First-principles data

| Compound | Symmetry | System | observed | Theory | Remark | Result |
|---|---|---|---|---|---|---|
| Mo9Se11 | P6_3/m | (10-10) surface | - | r²SCAN | - | surface energy 0.27 J/m² |
| hexagonal Li2O2 | P63/mmc | - | - | harmonic phonons in HSE06 (as a correction to r2SCAN's) | - | mean phonon frequency by HSE06 402 cm⁻¹; zero-point energy by HSE06 74.7 meV per atom; lowest phonon among the waves that double the cell (negative if imaginary) by HSE06 82 cm⁻¹; top of the phonon spectrum by HSE06 908 cm⁻¹; root-mean-square displacement of Li along one axis at 0 K by HSE06 0.0838 Å; mean force constant of Li by HSE06 74 N/m |
| CuAs | P6_3/mmc | - | - | r²SCAN | - | shear modulus 28 GPa; Young's modulus 79 GPa |
| Bi3OTe3 | P6_3/m | - | - | r2SCAN, intrinsic part, bands filled at 300 K | - | spin Hall conductivity in r2SCAN with the spin along its own flow 164 ħ/e S/cm; spin Hall conductivity in r2SCAN 186 ħ/e S/cm |
| BaLa2O2 | I4/mmm | - | - | r2SCAN, for the best-conducting or the mean polarisation | above a zero of ε1 at 1.59 eV that is too damped to count | energy of the lowest plasmon for the best-conducting or the mean polarisation 11.65 eV |
| monoclinic zinc diarsenide | - | - | formation enthalpy -10 kcal/mol (298 K) | r²SCAN | - | energy of formation -0.23 eV per atom |
| Na2AuSb | Cmcm | - | - | phonons at Γ and the response to a field (r2SCAN) | - | static permittivity, as AMSET was given it 20.7; polar phonon's effective energy 17 meV |
| KYSiS4 | P2_1 | - | - | r²SCAN | - | lattice thermal conductivity in its best direction at 300 K by the Boltzmann equation in r2SCAN 1.51 W/(m K) |
| Hf2MoAl3 | R-3m | - | - | Eliashberg theory (on r2SCAN's linear response, with PBEsol's spin-orbit correction) | - | product of λ and the phonons' mean square energy in r2SCAN, with any correction for spin-orbit coupling 169 meV²; logarithmic mean energy of the phonons that couple in r2SCAN, with any correction for spin-orbit coupling 16.3 meV |
| YBi12O20 | I23 | - | - | r2SCAN, intrinsic part, bands filled at 300 K | - | spin Hall conductivity in r2SCAN with the spin along its own flow 15 ħ/e S/cm; spin Hall conductivity in r2SCAN 83 ħ/e S/cm |
| SbB3O6 | C2 | - | - | r²SCAN | - | shear modulus 40 GPa; Young's modulus 98 GPa |
| CsPrP4O12 | P21/c | - | - | r2SCAN0, of the electrons alone, at long wavelengths | - | birefringence 0.015; refractive index 1.579 |
| iron mononitride (FeN) | F-43m | (110) surface | - | r²SCAN | - | surface energy 1.72 J/m² |
| K4HgP2 | R-3m | - | - | Boltzmann equation in r2SCAN+rVV10 | - | share of the lattice thermal conductivity that is tunnelling between modes at 300 K by the Boltzmann equation in r2SCAN 7.46 %; ratio of the best direction's lattice thermal conductivity to the worst's at 300 K by the Boltzmann equation in r2SCAN 1.03; lattice thermal conductivity in its worst direction at 300 K by the Boltzmann equation in r2SCAN 1.45 W/(m K); mean width of the phonons, as a share of their frequency, at 300 K by the Boltzmann equation in r2SCAN 3.81 %; mean lattice thermal conductivity in r2SCAN with dispersion forces at 300 K 1.47 W/(m K) |
| BaFeF4 | Cmc2_1 | - | - | HSEsol | - | calculated band gap 3.80 eV |
| L12 Ni3Ge | Pm-3m | - | - | GGA-PBEsol | - | phonon-limited resistivity at 300 K along the best direction 36.22 μΩ cm; ratio of the highest to the lowest resistivity by direction 1.00; phonon-limited resistivity at 77 K by Ziman's formula 5.25 μΩ cm; rise of the phonon-limited resistivity with temperature at 300 K 0.366 % per K; Drude lifetime of the electrons at 300 K 43.6 fs; plasma energy in PBEsol 1.76 eV |
| Mn6Fe2Co | Amm2 | - | - | r²SCAN | - | density 7.15 g/cm³; energy above competing phases 65 meV/atom; cohesive energy 3.72 eV/atom; states at Fermi level 0.60 per eV per atom |
| Sc3Co2Ge3 | Cmcm | - | - | r2SCAN+rVV10 | - | largest atomic moment 1.05 μB; magnetisation 0.00 T; size of the spin polarisation at Fermi level 0.00 %; lead of parallel spins over the best other order -6 meV per magnetic atom |
| scandium orthoaluminate (ScAlO3) | R-3 | - | - | r2SCAN, of the electrons alone, at long wavelengths | - | birefringence 0.051; refractive index 1.960 |
| defect chalcopyrite zinc gallium telluride | - | - | band gap 1.35 eV (defect chalcopyrite, 298 K) | QSGW | - | least direct gap by QSGW 2.48 eV |
| Zn5TeSe4 | P3m1 | (10-10) surface | - | r2SCAN+rVV10 | - | surface energy 0.45 J/m² |
| V3GeC | Cmcm | - | - | r²SCAN | - | phonon-limited resistivity at 300 K along the best direction in r2SCAN 31.17 μΩ cm |
| zirconium tin carbide MAX phase | P6_3/mmc | - | - | r²SCAN | - | plasma energy in r2SCAN 4.94 eV; resistivity at 300 K of a square wire 8 nm wide in r2SCAN 25.7 μΩ cm; phonon-limited resistivity at 77 K by Ziman's formula in r2SCAN 2.54 μΩ cm; Drude lifetime of the electrons at 300 K in r2SCAN 11.7 fs; rise of the phonon-limited resistivity with temperature at 300 K in r2SCAN 0.385 % per K; ratio of the highest to the lowest resistivity by direction in r2SCAN 2.10 |
| AlSiCN | Pmn2_1 | - | - | r2SCAN, static, by perturbation theory | - | powder-averaged static d 2.48 pm/V; largest static d for like polarisations 3.92 pm/V |